Calculated properties

Formula  Symmetry  System  Functional  Remark  Result
(100) MgPtPd4 surface  Cmmm, #65  film thickness 3.9 Å  mBEEF  doubtful: it includes the strain energy of another functional's geometry  surface energy 1.58 J/m2
(001) Mg5Rh4Ga2 surface  P-1, #2  film thickness 14.9 Å  r2SCAN+D3(BJ)-ATM+SOC  doubtful: it includes the strain energy of another functional's geometry  surface energy 1.87 J/m2
BeZn4Te5  I-4, #82  -  GGA-PBEsol  -  volume 26.6 Å³/atom
Sr2Zn3Al5  P-4m2  -  r²SCAN  -  lattice constant a 4.339 Å; lattice constant c 11.16 Å
(010) La3PtCu surface  C2/m, #12  film thickness 4.0 Å  r²SCAN  -  density of states within about 0.2 eV of the Fermi level 1.420 states/eV per atom
B3P2Sb  P3m1, #156  V_P[0] (site 4 of 4), 48 atoms/cell  HISS  -  net spin moment of the cell 1 μB
HfSn4S9Se  -  Se_S[0] (site 3 of 9) in a sheet, 30 atoms/cell  GGA-PBEsol  -  ionization energy 6.11 eV
A15 Mo3Al  -  Sn_Mo, 1-in-24 replacement  optB88-vdW  doubtful: it includes the strain energy of another functional's geometry  substitution energy 2.85 eV
AgCuAl2S4  I-42m  -  r2SCAN+D3(BJ)-ATM  -  volume 19.5 Å³/atom
(11-20) MnPbTeO6 surface  P312, #149  film thickness 7.7 Å  HLE16  not the ground state  largest spin moment on one atom 3.394 μB
InGaSe3  C2/m, #12  atomically thin sheet, 2-layer  r²SCAN  -  mean electron mass 0.20 m_e
LaCo2Zn5  Immm, #71  -  GGA-PBEsol  -  elastic Debye temperature 276.7 K
ZrNbCo4  F-43m, #216  -  PBEsol+DMFT  -  largest lasting moment of a d shell in the paramagnet 0.281 μB; largest instantaneous moment of a d shell 1.779 μB
(100) BaMgS2 surface  Pnma, #62  film thickness 7.1 Å  HISS+SOC  -  theoretical smallest direct gap 2.919 eV
Mn2Ni5Si  Pbam  Mo substituting for Mn, 1 in 8  PET-OMat-S (machine-learned potential)  -  substitution energy 0.94 eV
perovskite LuGaO3  Pnma, #62  -  r2SCAN+D4  -  energy of formation -3.03 eV/atom
Ag12Sn3Sb  Fmm2, #42  -  PET-OMat-S (machine-learned potential)  -  energy of formation -0.02 eV/atom
Sb2S3 (diantimony trisulfide)  P-1, #2  Si_Sb (site 3 of 4), 1-in-16 replacement  r2SCAN+rVV10  doubtful: it includes the strain energy of another functional's geometry  substitution energy 0.32 eV
Cd2Zn2Se3Te  C2, #5  Ga_Zn, doped with 25% gallium  r²SCAN  -  lattice constant a 13.41 Å; lattice constant b 6.086 Å; lattice constant c 6.084 Å; mean distance from the doped site to its 4 nearest neighbours 2.604 Å; change in volume per atom 2.573 %
Mg2FeTaO6  R3  neutral Ta vacancy, 40-atom cell  M08-SO  not the ground state; doubtful  theoretical widest gap near the Fermi level 2.214 eV
Ti3W2Zn  P4/mmm  -  r2SCAN+SOC  -  theoretical band gap 0.00 eV
(010) LaY5As6 surface  C2/m, #12  film thickness 12.3 Å  HISS  doubtful: it includes the strain energy of another functional's geometry  surface energy 1.50 J/m2
(101) UCuSb2 surface  P4/nmm, #129  film thickness 3.9 Å  BEEF-vdW  -  net moment 0.71 μB/atom
Mg2RhGa  P63/mmc, #194  Pb_Ga, 1-in-8 replacement  PET-MAD-S 1.6 (machine-learned potential)  -  substitution energy 0.92 eV